formula; system; functional; remark; result
Co ad-cluster of 3 atoms on Si(111) with full H termination, one H to each top Si atom; lowest form found, including any reaction with the surface; PBEsol; "the same calculation in r2SCAN+rVV10 missed its lab check; it reacts with the surface, and a lower structure may well be missing"; "energy per metal atom referenced to the bulk phase of the metal 0.82 eV; E_bind per atom, free-atom reference (positive = stable) 5.00 eV"
5-atom Ti cluster on a free-standing MoS2 monolayer with 1/16 of the top-layer S atoms removed; lowest form found, unreacted with the surface; PBEsol; "the same calculation in r2SCAN+rVV10 missed its lab check; rests on an intact structure that is metastable against reacting with the surface; the flat form isn't level"; "energy per metal atom referenced to the bulk phase of the metal 1.01 eV; E_bind per atom, free-atom reference (positive = stable) 4.81 eV"
a 2-atom Co cluster on Si0.5Ge0.5(100)-(2×1), with one H on each dimer atom; lowest form found, including any reaction with the surface; r2SCAN+rVV10; "this method missed its lab check; it reacts with the surface, and a lower structure may well be missing; the reference is hcp Co, though this method puts fcc lower"; energy per metal atom referenced to the bulk phase of the metal 1.55 eV
2-atom Rh cluster on chlorinated monoclinic HfO2(-111), with 2.3 terminal Cl and 6.9 bridging Cl per nm²; lowest form found, including any reaction with the surface; PBEsol; "the same calculation in r2SCAN+rVV10 missed its lab check; an atom lies within the surface; it reacts with the surface, and a lower structure may well be missing"; "energy per metal atom referenced to the bulk phase of the metal 1.92 eV; E_bind per atom, free-atom reference (positive = stable) 4.76 eV"
adsorbed ruthenium cluster of 5 atoms on the clean Ti-terminated TiN(111) surface; lowest form found, unreacted with the surface; RPBE; "the same calculation in r2SCAN+rVV10 missed its lab check; a much lower form may have been missed; a larger cell may hold a lower, longer shape; the slab's magnetism may be an artefact"; "energy per metal atom referenced to the bulk phase of the metal 0.11 eV; E_bind per atom, free-atom reference (positive = stable) 5.87 eV; E_3 + E_2 − E_N (adsorbed clusters, N the total number of atoms) -0.45 eV"